Simulation summary

[a collision-limit estimate on r2SCAN-D4//PBE0-D3(BJ)] the gas-phase reaction SeMe(vinyl) → SeMe + vinyl (remark: not checked against measurements): log10 of an upper bound on the high-pressure rate constant in s⁻¹ (200 °C) = -13.6, log10 of an upper bound on the high-pressure rate constant in s⁻¹ (300 °C) = -8.0, log10 of an upper bound on the high-pressure rate constant in s⁻¹ (400 °C) = -4.1
[a collision-limit estimate on PBE0-D3(BJ)] gas-phase reaction Ir(C5Me5)(chd) → Ir(chd) + C5Me5, chd: 1,3-cyclohexadiene (remark: not checked against measurements): log10 of an upper bound on the high-pressure rate constant in s⁻¹ (200 °C) = -34.6, log10 of an upper bound on the high-pressure rate constant in s⁻¹ (300 °C) = -24.7, log10 of an upper bound on the high-pressure rate constant in s⁻¹ (400 °C) = -17.8
[a collision-limit estimate on ωB97M-V//PBE0-D3(BJ)] the gas-phase reaction Ge(NEt2)2 → Ge(NEt2) + NEt2 (remark: not checked against measurements): log10 of an upper bound on the high-pressure rate constant in s⁻¹ (200 °C) = -10.0, log10 of an upper bound on the high-pressure rate constant in s⁻¹ (300 °C) = -4.7, log10 of an upper bound on the high-pressure rate constant in s⁻¹ (400 °C) = -1.0
[a collision-limit estimate on r2SCAN-D4//PBE0-D3(BJ)] gas-phase reaction IrCp(CO)(CNMe) → IrCp(CO) + CNMe, CNMe: methyl isocyanide (remark: not checked against measurements; a ground state's spin is unsure): log10 of an upper bound on the high-pressure rate constant in s⁻¹ (200 °C) = -14.2, log10 of an upper bound on the high-pressure rate constant in s⁻¹ (300 °C) = -8.4, log10 of an upper bound on the high-pressure rate constant in s⁻¹ (400 °C) = -4.4
[a collision-limit estimate on ωB97M-V//PBE0-D3(BJ)] gas-phase reaction [ZrPh4]2 → 2 ZrPh4 (remark: not checked against measurements): log10 of an upper bound on the high-pressure rate constant in s⁻¹ (200 °C) = 11.7
[a collision-limit estimate on ωB97M(2)//PBE0-D3(BJ)] the gas-phase reaction Li(dmp) → Li + dmp, dmp: 3-dimethylaminopropyl (remark: not checked against measurements): log10 of an upper bound on the high-pressure rate constant in s⁻¹ (200 °C) = -9.2, log10 of an upper bound on the high-pressure rate constant in s⁻¹ (300 °C) = -4.6, log10 of an upper bound on the high-pressure rate constant in s⁻¹ (400 °C) = -1.3
[a collision-limit estimate on CCSD(T)//PBE0-D3(BJ)] gas-phase reaction PH2Et → PH2 + Et (remark: not checked against measurements): log10 of an upper bound on the high-pressure rate constant in s⁻¹ (200 °C) = -12.5, log10 of an upper bound on the high-pressure rate constant in s⁻¹ (300 °C) = -6.9, log10 of an upper bound on the high-pressure rate constant in s⁻¹ (400 °C) = -3.1
[a collision-limit estimate on ωB97M(2)//PBE0-D3(BJ)] gas-phase reaction InCl3(PMe3) → InCl3 + PMe3 (remark: not checked against measurements): log10 of an upper bound on the high-pressure rate constant in s⁻¹ (200 °C) = 2.0, log10 of an upper bound on the high-pressure rate constant in s⁻¹ (300 °C) = 4.8, log10 of an upper bound on the high-pressure rate constant in s⁻¹ (400 °C) = 6.7
[a collision-limit estimate on PBE0-D3(BJ)] gas-phase reaction GeH2Et2 → GeHEt2 + H (remark: not checked against measurements): log10 of an upper bound on the high-pressure rate constant in s⁻¹ (200 °C) = -20.6, log10 of an upper bound on the high-pressure rate constant in s⁻¹ (300 °C) = -14.0, log10 of an upper bound on the high-pressure rate constant in s⁻¹ (400 °C) = -9.4
[a collision-limit estimate on ωB97M-V//PBE0-D3(BJ)] gas-phase reaction GaMe3(OH2) → GaMe3 + H2O (remark: not checked against measurements): log10 of an upper bound on the high-pressure rate constant in s⁻¹ (200 °C) = 12.2, log10 of an upper bound on the high-pressure rate constant in s⁻¹ (300 °C) = 12.9
[a collision-limit estimate on r2SCAN-D4//PBE0-D3(BJ)] gas-phase reaction [AlCl2(NEt2)]2 → 2 AlCl2(NEt2) (remark: not checked against measurements): log10 of an upper bound on the high-pressure rate constant in s⁻¹ (200 °C) = -8.4, log10 of an upper bound on the high-pressure rate constant in s⁻¹ (300 °C) = -3.3, log10 of an upper bound on the high-pressure rate constant in s⁻¹ (400 °C) = 0.2
[a collision-limit estimate on CCSD(T)//PBE0-D3(BJ)] gas-phase reaction SnF4(NH2Me) → SnF4 + MeNH2 (remark: not checked against measurements): log10 of an upper bound on the high-pressure rate constant in s⁻¹ (200 °C) = 3.4, log10 of an upper bound on the high-pressure rate constant in s⁻¹ (300 °C) = 5.9, log10 of an upper bound on the high-pressure rate constant in s⁻¹ (400 °C) = 7.6
[a collision-limit estimate on ωB97M-V//PBE0-D3(BJ)] gas-phase reaction AuMe3(CNMe) → AuMe3 + CNMe, CNMe: methyl isocyanide (remark: not checked against measurements): log10 of an upper bound on the high-pressure rate constant in s⁻¹ (200 °C) = 2.8, log10 of an upper bound on the high-pressure rate constant in s⁻¹ (300 °C) = 5.4, log10 of an upper bound on the high-pressure rate constant in s⁻¹ (400 °C) = 7.2
[a collision-limit estimate on PBE0-D3(BJ)] the gas-phase reaction Ru(acnac)3 → Ru(acnac)2 + acnac, acnac: 4-methylamino-3-penten-2-onato (remark: not checked against measurements): log10 of an upper bound on the high-pressure rate constant in s⁻¹ (200 °C) = -11.9, log10 of an upper bound on the high-pressure rate constant in s⁻¹ (300 °C) = -6.0, log10 of an upper bound on the high-pressure rate constant in s⁻¹ (400 °C) = -1.9
[a collision-limit estimate on PBE0-D3(BJ)] gas-phase reaction MoEt6 → MoEt5 + Et (remark: not checked against measurements; at the collision or kT/h limit): log10 of an upper bound on the high-pressure rate constant in s⁻¹ (200 °C) = 13.0, log10 of an upper bound on the high-pressure rate constant in s⁻¹ (300 °C) = 13.1
[a collision-limit estimate on PBE0-D3(BJ)] gas-phase reaction SiH2Et2 → SiH2Et + Et (remark: not checked against measurements): log10 of an upper bound on the high-pressure rate constant in s⁻¹ (200 °C) = -17.5, log10 of an upper bound on the high-pressure rate constant in s⁻¹ (300 °C) = -10.9, log10 of an upper bound on the high-pressure rate constant in s⁻¹ (400 °C) = -6.3
[a collision-limit estimate on CCSD(T)//PBE0-D3(BJ)] gas-phase reaction InMe2(NHMe) → InMe2 + NHMe (remark: not checked against measurements): log10 of an upper bound on the high-pressure rate constant in s⁻¹ (200 °C) = -13.3, log10 of an upper bound on the high-pressure rate constant in s⁻¹ (300 °C) = -7.7, log10 of an upper bound on the high-pressure rate constant in s⁻¹ (400 °C) = -3.8
[a collision-limit estimate on PBE0-D3(BJ)] gas-phase reaction Hf(OMe)4(thf) → Hf(OMe)4 + THF, thf: tetrahydrofuran (remark: not checked against measurements; at the collision or kT/h limit): log10 of an upper bound on the high-pressure rate constant in s⁻¹ (200 °C) = 13.0
[a collision-limit estimate on PBE0-D3(BJ)] gas-phase reaction SnH2(OH2) → SnH2 + H2O (remark: not checked against measurements): log10 of an upper bound on the high-pressure rate constant in s⁻¹ (200 °C) = 10.4, log10 of an upper bound on the high-pressure rate constant in s⁻¹ (300 °C) = 11.4, log10 of an upper bound on the high-pressure rate constant in s⁻¹ (400 °C) = 12.0
[a collision-limit estimate on PBE0-D3(BJ)] gas-phase reaction [Be(NH2)2]2 → 2 Be(NH2)2 (remark: not checked against measurements): log10 of an upper bound on the high-pressure rate constant in s⁻¹ (200 °C) = -4.7, log10 of an upper bound on the high-pressure rate constant in s⁻¹ (300 °C) = -0.6, log10 of an upper bound on the high-pressure rate constant in s⁻¹ (400 °C) = 2.2
[a collision-limit estimate on ωB97M(2)//PBE0-D3(BJ)] the gas-phase reaction ZrCl3(dmae) → ZrCl3 + dmae, dmae: 2-dimethylaminoethoxo (remark: not checked against measurements): log10 of an upper bound on the high-pressure rate constant in s⁻¹ (200 °C) = -40.5, log10 of an upper bound on the high-pressure rate constant in s⁻¹ (300 °C) = -29.9, log10 of an upper bound on the high-pressure rate constant in s⁻¹ (400 °C) = -22.4
[a collision-limit estimate on r2SCAN-D4//PBE0-D3(BJ)] gas-phase reaction VPhCl3 → VCl3 + Ph (remark: not checked against measurements): log10 of an upper bound on the high-pressure rate constant in s⁻¹ (200 °C) = -6.4, log10 of an upper bound on the high-pressure rate constant in s⁻¹ (300 °C) = -2.0, log10 of an upper bound on the high-pressure rate constant in s⁻¹ (400 °C) = 1.1
[a collision-limit estimate on r2SCAN-D4//PBE0-D3(BJ)] gas-phase reaction ZnCl(OEt) → ZnCl + OEt (remark: not checked against measurements): log10 of an upper bound on the high-pressure rate constant in s⁻¹ (200 °C) = -17.3, log10 of an upper bound on the high-pressure rate constant in s⁻¹ (300 °C) = -11.0, log10 of an upper bound on the high-pressure rate constant in s⁻¹ (400 °C) = -6.6
[a collision-limit estimate on r2SCAN-D4//PBE0-D3(BJ)] the gas-phase reaction AsH2(NMe2) → AsH2 + NMe2 (remark: not checked against measurements): log10 of an upper bound on the high-pressure rate constant in s⁻¹ (200 °C) = -3.4, log10 of an upper bound on the high-pressure rate constant in s⁻¹ (300 °C) = 0.4, log10 of an upper bound on the high-pressure rate constant in s⁻¹ (400 °C) = 3.1